{"formula": "orthorhombic CaZnOS", "sg": "Pnma, orthorhombic", "xc": "DFT-r2SCAN", "c_V(298 K) [J/(g K)]": 0.562}
{"formula": "orthorhombic Ba₂InTiS₅", "sg": "Cmc2₁, orthorhombic", "xc": "r2SCAN+rVV10", "c_V(298 K) [J/(g K)]": 0.348}
{"formula": "trigonal Ag₂ScInO₄", "sg": "P-3m1, trigonal", "xc": "DFT-r2SCAN", "c_V(298 K) [J/(g K)]": 0.369}
{"formula": "cubic Na₃SbSe₃", "sg": "P2₁3, cubic", "xc": "r2SCAN+rVV10", "c_V(298 K) [J/(g K)]": 0.394}
{"formula": "La2GeO4(CO3)", "sg": "P-1", "xc": "DFT-r2SCAN", "c_V(298 K) [J/(g K)]": 0.412}
{"formula": "rhombohedral LiAsF₆", "sg": "R-3, rhombohedral", "xc": "DFT-r2SCAN", "c_V(298 K) [J/(g K)]": 0.783}
{"formula": "GaAlS3", "sg": "Cmc21", "xc": "r2SCAN+rVV10", "c_V(298 K) [J/(g K)]": 0.562}
{"formula": "anticotunnite Cs₂Se", "xc": "r2SCAN+rVV10", "c_V(298 K) [J/(g K)]": 0.215}
{"formula": "monoclinic LiBH₄·H₂O", "sg": "P2₁/c, monoclinic", "xc": "r2SCAN+rVV10", "c_V(298 K) [J/(g K)]": 2.58}
{"formula": "hexagonal CaAl₂O₄", "xc": "DFT-r2SCAN", "c_V(298 K) [J/(g K)]": 0.757}
{"formula": "triclinic Cu₂FeAsO₆", "sg": "P1, triclinic", "xc": "r2SCAN+U", "c_V(298 K) [J/(g K)]": 0.539}
{"formula": "pyrite-type MgTe₂", "xc": "r2SCAN+rVV10", "c_V(298 K) [J/(g K)]": 0.257}
{"formula": "A-type Y₂O₃", "xc": "DFT-r2SCAN", "c_V(298 K) [J/(g K)]": 0.446}
{"formula": "tetragonal Rb₂(N₃)I", "sg": "P4/mbm, tetragonal", "xc": "r2SCAN+rVV10", "c_V(298 K) [J/(g K)]": 0.359}
{"formula": "α-KHF₂", "sg": "I4/mcm, tetragonal", "xc": "DFT-r2SCAN", "c_V(298 K) [J/(g K)]": 0.892}
{"formula": "rhombohedral Li₃SrMnN₃", "sg": "R-3, rhombohedral", "xc": "DFT-r2SCAN", "c_V(298 K) [J/(g K)]": 0.722}
{"formula": "ilmenite-type LiAsO3", "sg": "R-3", "xc": "DFT-r2SCAN", "c_V(298 K) [J/(g K)]": 0.657}
{"formula": "monoclinic Ba₂Fe₂Ti₄O₁₃", "sg": "C2/m, monoclinic", "xc": "r2SCAN+U", "c_V(298 K) [J/(g K)]": 0.514}
{"formula": "orthorhombic Mg₃MnSe₄", "sg": "Pmn2₁, orthorhombic", "xc": "r2SCAN+rVV10", "c_V(298 K) [J/(g K)]": 0.416}
{"formula": "rhombohedral Sr₆YGa(BO₃)₆", "sg": "R-3, rhombohedral", "xc": "DFT-r2SCAN", "c_V(298 K) [J/(g K)]": 0.522}
{"formula": "monoclinic Ba₂ZnSbN", "sg": "P2₁/m, monoclinic", "xc": "r2SCAN+rVV10", "c_V(298 K) [J/(g K)]": 0.246}
{"formula": "Ca5GeSe6", "sg": "C2/m", "xc": "r2SCAN+rVV10", "c_V(298 K) [J/(g K)]": 0.383}
{"formula": "monoclinic FeTi₂O₂(PO₄)₂", "sg": "P2₁/c, monoclinic", "xc": "r2SCAN+U", "c_V(298 K) [J/(g K)]": 0.668}
{"formula": "tetragonal LiPN₂", "sg": "I-42d, tetragonal", "xc": "DFT-r2SCAN", "c_V(298 K) [J/(g K)]": 0.862}